First-principles data

- titanium orthosilicate (space group Ima2, no. 46), at 3 GPa: GGA-PBEsol (remark: doubtful) hole effective mass m_h* harmonically averaged over directions 1.808 m_e
- Li3NaC2O6 (space group C2/m, no. 12), at 12 GPa: GLLB-SC (remark: doubtful) hole effective mass m_h* harmonically averaged over directions 2.150 m_e
- Sb4Si3O12 (space group I-43d): LDA hole effective mass m_h* harmonically averaged over directions 1.518 m_e
- PbGeSi2O8 (space group P3m1, no. 156): AM05 hole effective mass m_h* harmonically averaged over directions 2.137 m_e
- Sn2S3Se (space group Imm2, no. 44), -2.4% uniaxial deformation along [100]: GLLB-SC (remark: doubtful) hole effective mass m_h* harmonically averaged over directions 0.516 m_e
- TaNbV2O10 (space group Pm), -0.5% biaxial strain in the (100) plane: WC hole effective mass m_h* harmonically averaged over directions 3.823 m_e
- TaScBa2O6 (space group Pmm2, no. 25), ε_biax = -3% in the (010) plane, all other strains zero: LAK (remark: doubtful) hole effective mass m_h* harmonically averaged over directions 1.666 m_e
- AlGaN2 (space group R3m, no. 160), biaxially strained by +3% in the (0001) plane: GGA-PBE hole effective mass m_h* harmonically averaged over directions 0.556 m_e, strain energy 25.88 meV atom⁻¹, avg. in-plane stress (+ = tension) 11.84 GPa
- Hf2PbBaO6 (space group Pmm2, no. 25), +2.4% uniaxial deformation along [001]: GGA-PBEsol (remark: doubtful) hole effective mass m_h* harmonically averaged over directions 1.548 m_e
- bismuth oxide bromide (space group Pnma, no. 62), biaxially strained by +2.25% in the (001) plane: GGA-PBEsol hole effective mass m_h* harmonically averaged over directions 1.062 m_e, strain energy 5.599 meV atom⁻¹, avg. in-plane stress (+ = tension) 1.750 GPa
- tantala (space group Pmmn, no. 59), ε_biax = +1% in the (100) plane, all other strains zero: GGA-PBE hole effective mass m_h* harmonically averaged over directions 2.234 m_e
- LaScO3 (space group P3m1): GGA-PBEsol hole effective mass m_h* harmonically averaged over directions 1.983 m_e
- BaSrHf2O6 (space group Imm2), +2.25% shear strain between [100] and [010]: MS2 (remark: doubtful) hole effective mass m_h* harmonically averaged over directions 2.123 m_e
- In5AlP6 (space group Pm): mBJ hole effective mass m_h* harmonically averaged over directions 0.274 m_e
- InAlS3 (space group Cm): r²SCAN hole effective mass m_h* harmonically averaged over directions 1.368 m_e
- BaZnF4 (space group Cmc21): GGA-PBEsol (remark: doubtful) hole effective mass m_h* harmonically averaged over directions 2.299 m_e
- VTa3O10 (space group Amm2, no. 38): WC (remark: doubtful) hole effective mass m_h* harmonically averaged over directions 4.130 m_e
- Zr4HfO10 (space group I4/m, no. 87), biaxially strained by -0.75% in the (001) plane: GGA-PBEsol hole effective mass m_h* harmonically averaged over directions 0.699 m_e, strain energy 2.619 meV atom⁻¹, avg. in-plane stress (+ = tension) -4.803 GPa
- SnZrSr2O6 (space group P4/m, no. 83), biaxially strained by +1% in the (001) plane: GGA-PBE hole effective mass m_h* harmonically averaged over directions 1.173 m_e
- GaAl3N4 (space group Cm): GGA-PBEsol hole effective mass m_h* harmonically averaged over directions 0.684 m_e
- Ba2TiMnO6 (space group Fm-3m): r²SCAN (remark: not the ground state; doubtful) hole effective mass m_h* harmonically averaged over directions 1.154 m_e
- SnGeSi2O8 (space group C2, no. 5), -1.6% uniaxial deformation along [100]: r²SCAN hole effective mass m_h* harmonically averaged over directions 3.418 m_e
- SnHfPb2O6 (space group P4/mmm, no. 123): r²SCAN (remark: doubtful) hole effective mass m_h* harmonically averaged over directions 1.637 m_e
- GaTlSSe (space group P-6m2, no. 187): r2SCAN+D3(BJ) (remark: doubtful: the gap is so narrow that the bands may be inverted) hole effective mass m_h* harmonically averaged over directions 0.117 m_e